DFT results

r2SCAN+rVV10 with HSE06 band edges predicts that N on Te's site in KLaTe2 (R-3m) has a number of unpaired electrons (q = +2) of 1, a number of unpaired electrons (q = +1) of 0.00, a number of unpaired electrons (q = 0) of 1 and a number of unpaired electrons (q = -1) of 0.00.